crystal; space group; theory; result
Al4 Ba1 Zn3; P4/mmm, #123; r²SCAN; "Ba 5d PDOS at EF (states/eV/Ba atom) 0.46; Zn 3d PDOS at EF (states/eV/Zn atom) 0.011; Al 3p PDOS at EF (states/eV/Al atom) 0.30"
Al1 Mg4 Sc3; Immm, #71; r²SCAN; "single-crystal elastic constant C11 74.9 GPa; single-crystal elastic constant C12 42.5 GPa; single-crystal elastic constant C13 47.5 GPa; single-crystal elastic constant C22 124 GPa; single-crystal elastic constant C23 -4.2 GPa; single-crystal elastic constant C33 108 GPa"
Ba2Pt3CuZn4; P-4m2; r²SCAN; "average QTAIM charge of Ba 1.30 e; average QTAIM charge of Pt -1.18 e; average QTAIM charge of Cu -0.19 e; average QTAIM charge of Zn 0.29 e"
H12 K2 N6 Zr1; R-3c, #167; r²SCAN shifted to the HSE06 gap; "real part of the refractive index at 589 nm with the electric field perpendicular to c 1.78; refractive index nc at 589 nm 1.82"
Ca1 Hf1 In2 O6; R3, #146; HSE06; "computed smallest direct gap 4.20 eV; computed band gap with SOC 4.17 eV; computed lowest direct energy gap with spin–orbit effects 4.19 eV"
Sr2Pd6BP; R-3m; r²SCAN; "real relative permittivity (n² − k²) at 633 nm -0.14; optical dielectric constant (imaginary part, 633 nm) 18"
Hf1 Ni4 Sb4 Zr2; I-42m, #121; r²SCAN; "mean Bader atomic volume of hafnium 14.6 Å3; mean Bader atomic volume of zirconium 14.4 Å3; mean Bader atomic volume of nickel 16.3 Å3; mean Bader atomic volume of antimony 27.9 Å3"
Al3 La1 Sc2; P4/mmm, #123; r²SCAN; "average QTAIM charge of La 1.00 e; average QTAIM charge of Sc 1.31 e; average QTAIM charge of Al -1.20 e"
Sr3Mg2Sn4; C2/m; r²SCAN; product of resistivity and electron mean free path along the least favourable axis 105 ×10⁻¹⁶ Ω m²
CaMgAu2Zn; I-4m2; r²SCAN; K0 70 GPa
Ba2 Se3 Zn1; Pnma, #62; HSE06; "computed smallest direct gap 2.62 eV; computed band gap with SOC 2.48 eV; computed lowest direct energy gap with spin–orbit effects 2.48 eV"
Rh6PtAl; C2/m; r²SCAN; "R(450 nm) 72 %; R(550 nm) 76 %; R(633 nm) 78 %; R(650 nm) 78 %"